According to DFT-r2SCAN, trigonal silica (SiO2) (P3_121) (α-quartz structure, in biaxial tension in (10-10), equal strains in the plane, free along its normal) has a length of the most stretched Si–O bond at 22.5% biaxial strain of 1.871 Å.